Simulation summary

Task: estimate the r2SCAN+rVV10 result for a single Fe atom adsorbed at the B step edge (triangular microfacet) of Au(111).
Answer: minimum Au distance at the step's foot 2.49 Å, Bader charge at the step's foot 0.77 e and magnitude of the Hirshfeld spin moment at the step's foot 3.43 μB